the first intermediate in the aqueous cleavage of the Ge-N bond of GeF3-NHGe(OH)3 (a cluster model of the oxidised surface of a nitride of Ge) by HF2⁻, 3 further explicit waters, etchant at 1 mol/L, associative path; at this point: adduct | B3LYP-D4/C-PCM | germanium–nitrogen separation along the bond to the leaving group: 1.817 Å | Ge–O bond distance (new bond): 1.863 Å | new bond–leaving group bond angle: 123 degrees